[r2SCAN meta-GGA] hexagonal ZrHfCSb [P63mc], neutral missing hafnium atom (v_{Hf}), supercell size: 32 atoms: electronic density of states near the Fermi level (within about 0.4 eV) = 0.447 states/eV per atom
[OFR2] YWO4 [C2/c], neutral O vacancy (3-fold site), 24-atom cell (remark: doubtful: the average over energy may be far from the value at the Fermi level itself, and can even change the other way): electronic density of states near the Fermi level (within about 0.4 eV) = 0.252 states/eV per atom
[r2SCAN meta-GGA] elpasolite YbNaCs2Cl6: electronic density of states near the Fermi level (within about 0.4 eV) = 1.681 states/eV per atom
[HSEsol] Nb8V [I4/mmm], neutral Nb vacancy (14-fold site), 27-atom cell: electronic density of states near the Fermi level (within about 0.4 eV) = 1.123 states/eV per atom
[HSE12s] hexagonal Ni6LaSi4 [P-6m2]: electronic density of states near the Fermi level (within about 0.4 eV) = 0.436 states/eV per atom
[HSE03] L12 FeNi3, beryllium-on-nickel substitution (Be_{Ni}), substituted fraction x = 1/24: electronic density of states near the Fermi level (within about 0.4 eV) = 0.278 states/eV per atom, electron spin polarization in an energy window around EF = -17.57 %, maximum local spin moment = 3.495 Bohr magnetons
[HISS] orthorhombic In5FeSc [Pmmm], ruthenium-on-iron substitution (Ru_{Fe}), substituted fraction x = 1/4: electronic density of states near the Fermi level (within about 0.4 eV) = 0.302 states/eV per atom, electron spin polarization in an energy window around EF = -9.36 %, net magnetic moment of the simulation cell (spin only) = 3.702 Bohr magnetons, maximum local spin moment = 3.007 Bohr magnetons
[rev-vdW-DF2] tetragonal InPd6Sb [P4/mmm], neutral indium-on-antimony antisite (In_{Sb}), supercell size: 32 atoms: electronic density of states near the Fermi level (within about 0.4 eV) = 0.594 states/eV per atom
[r2SCAN meta-GGA] tetragonal SnCo2Fe4Si [P-4m2], germanium-on-tin substitution (Ge_{Sn}), x_Ge = 25%: electronic density of states near the Fermi level (within about 0.4 eV) = 0.612 states/eV per atom, electron spin polarization in an energy window around EF = -36.66 %, net magnetic moment of the simulation cell (spin only) = 47.56 Bohr magnetons, maximum local spin moment = 2.938 Bohr magnetons
[DFT (PBEsol)] orthorhombic Mo5Ta7 [Cmmm], hafnium-on-tantalum substitution (Hf_{Ta}) (next to 8 Ta), substituted fraction x = 1/14: electronic density of states near the Fermi level (within about 0.4 eV) = 0.849 states/eV per atom
[r2SCAN meta-GGA] trigonal Nb10Si7 [P-31m], neutral missing silicon atom (v_{Si}) (6-fold site), supercell size: 34 atoms (remark: doubtful: the average over energy may be far from the value at the Fermi level itself, and can even change the other way): electronic density of states near the Fermi level (within about 0.4 eV) = 0.564 states/eV per atom
[r2SCAN meta-GGA] ScTe3, neutral missing tellurium atom (v_{Te}) (6-fold site) in a sheet, supercell size: 32 atoms: electronic density of states near the Fermi level (within about 0.4 eV) = 0.245 states/eV per atom